Computed values

rVV10 predicts that a nanosheet of monoclinic SnGeSSe<sub>3</sub> [P2<sub>1</sub>/m, #11] (1L nanosheet) has an electron affinity of 5.80 eV.

mBEEF gives the (11-20) surface plane of trigonal RbPbTlBr<sub>6</sub> [P312, #149] (3.8 Å slab) an electron affinity of 4.76 eV.